[r2SCAN+rVV10] trigonal PtTeS (space group No. 156): product of resistivity and electron mean free path along the least favourable axis = 40.0 ×10⁻¹⁶ Ω m²
[r2SCAN + spin-orbit coupling] orthorhombic Ca2CdAsP (space group No. 36): spin-orbit split-off energy = 0.13 eV, spin splitting ΔEVB = 0.00 meV, coefficient α of the SOC-induced valence-band spin splitting = 0.12 eV Å, spin splitting of the conduction band = 0.00 meV, conduction-band spin-splitting coefficient α = 0.06 eV Å
[r2SCAN+U] tapiolite-(Mn) (manganese tantalate): Mn spin moment magnitude (with SOC) = 4.20 Bohr magnetons
[r²SCAN] hexagonal NbPdSn (space group No. 194): ε1 at 633 nm = 2.6, imaginary relative permittivity (2nk) at 633 nm = 15